Within PBEsol, Cu4Si (space group I4/m) is found to have a computed band gap E_g of 0.00 eV.

Within HSE06, orthorhombic ZrMoTe4 (space group Pmmn) is found to have a computed band gap E_g of 0.00 eV.

Within evGW0@r2SCAN, orthorhombic Sr2CdO3 (space group Immm) is found to have a computed band gap E_g of 3.37 eV.

triclinic Ba2LaRuO6 (space group P-1) (16 GPa) was studied in r2SCAN (remark: not the ground state), where its computed band gap E_g equals 0.85 eV.